DFT results

| Compound | Space group | Theory | Elastic Debye temperature [K] |
|---|---|---|---|
| Pb6Se5 | #12 | PET-OMat-S (machine-learned potential) | 141.1 |
| ordered Ag2MgIn0.5Ga0.5 | #123 | GGA-PBEsol | 239.3 |
| Na2HgGeTeSSe2 | #1 | r²SCAN | 160.0 |
| HfZr2NiRu2 | #107 | SevenNet-l3i5 (machine-learned potential) | 235.8 |